DFT results

## Rb2BrCl [R-3m]
HSE06 results
calculated Eg: 5.7 eV

## tetragonal Cu₁₀ZnFe₄Sn₅S₂₀ [I4̄2m]
r2SCAN shifted to the HSE06 gap results
ordinary index no at 589 nm (E ⊥ c): 3.47
nc(589 nm): 3.69

## La5YGa6 [Cmmm]
r2SCAN results
mean La Bader volume: 24.6 Å^3
mean Y Bader volume: 18.0 Å^3
mean Ga Bader volume: 28.7 Å^3

## monoclinic Cs₂PbNp₂Se₆ [C2/m]
r2SCAN+rVV10 results
main component Vzz of the EFG tensor at Cs: -9.83 ×10²¹ V/m²
ηQ(Cs): 0.35
abs(CQ) for Cs: 0.815 MHz
highest zero-field quadrupole resonance frequency of the Cs nuclei: 0.172 MHz
main component Vzz of the EFG tensor at Pb: -2.26 ×10²¹ V/m²
ηQ(Pb): 0.21

## orthorhombic LiMnO₂
r2SCAN+U results
shear elastic modulus: 76.1 GPa
E: 187 GPa
Poisson's ratio σ: 0.23
theoretical density: 4.23 g/cm3
bulk modulus: 108 GPa
universal anisotropy index (5G_V/GR + KV/KR − 6): 0.87
expt.: density 4.2 g/cm³ (orthorhombic)

## cubic Sr₆In₂N [Fm3̄m]
r2SCAN results
d ln M/d ln V: 0.16
bulk modulus: 26.3 GPa

## trigonal K₃Sc(PO₄)₂ [P3̄]
r2SCAN shifted to the HSE06 gap results
ordinary index no at 589 nm (E ⊥ c): 1.65
nc(589 nm): 1.63

## monoclinic Ba₂Pt₂InSn₃ [Cm]
r2SCAN results
5p-projected electron count per In site in the occupied bands: 2.3
occupied In 5p band center relative to the Fermi level: -2.79 eV
5s-projected electron count per Sn site in the occupied bands: 1.6
occupied Sn 5s band center relative to the Fermi level: -7.30 eV
5p-projected electron count per Sn site in the occupied bands: 3.0
occupied Sn 5p band center relative to the Fermi level: -2.87 eV